compound; space group; case; functional; remark; result
MoCu3RuNi3; Pmm2; -; GGA-PBEsol; -; bulk modulus 223 GPa
Ag2MnS4Si; I-42m; -; PBEsol+DMFT; -; "largest lasting moment of a d shell in the paramagnet 4.803 μB; largest instantaneous moment of a d shell 4.824 μB"
CoFeMnV; F-43m; neutral point defect Co_{V}, 32-atom cell, from the pure elements; GGA-PBEsol; doubtful; defect formation energy 0.52 eV
Te3V2; C2/m; 2D slab, 1 layer; HSE12s; -; calculated band gap 0.00 eV
S2Sc3Se2; C2/m; (001) surface plane, 12.8 Å film; GGA-PBEsol; -; density of states within about 0.2 eV of the Fermi level 0.286 states/eV per atom
CaIrRuSi2; I-4m2; (100) surface plane, 8.2 Å film; LDA; doubtful: it includes the strain energy of another functional's geometry; surface energy 2.23 J/m²
Cu2Hf; I4/mmm; -; PET-OMat-S (machine-learned potential); -; volume 15.1 Å³ per atom
U2S3OCl4; R3m; -; rVV10; -; mean electron mass 5.35 electron masses